Computed values

The (0001) surface of Ti2Cr2GaC3 (P63/mmc) was studied in r2SCAN, where its γ_surf equals 1.93 J m-2.

the (100) CsMoO3F surface (P-42_1m, No. 113) was studied in PBEsol (remark: may be polar), where its γ_surf equals 0.75 J m-2.

the (001) CaCdO2 surface (P4/mmm, No. 123) was studied in r2SCAN, where its γ_surf equals 0.81 J m-2.

the (121) LaMn2B6 surface (Immm, No. 71) was studied in r2SCAN, where its γ_surf equals 2.16 J m-2.

Within r2SCAN, the (010) MnCo2B2 surface (Cmmm, No. 65) is found to have a γ_surf of 1.99 J m-2.

the (221) MoSi surface (P2_13, No. 198) was studied in r2SCAN, where its γ_surf equals 2.40 J m-2.

Within r2SCAN, the (11-20) aluminium nitride surface is found to have a γ_surf of 2.51 J m-2.

Within r2SCAN, the (010) Ta4Mn5CoAl2 surface (C2/m, No. 12) is found to have a γ_surf of 2.58 J m-2.

Within r2SCAN, the (11-1) CrFe2P3 surface (P2_1/c, No. 14) is found to have a γ_surf of 1.42 J m-2.

the (111) Ca3GeS2 surface (Cmcm, No. 63) was studied in r2SCAN, where its γ_surf equals 0.50 J m-2.

Within r²SCAN+rVV10, the (100) K2CuBi surface (Cmcm, No. 63) is found to have a γ_surf of 0.28 J m-2.

the (100) Tl2In2Se3 surface (P2_1/c, No. 14) was studied in r²SCAN+rVV10, where its γ_surf equals 0.50 J m-2.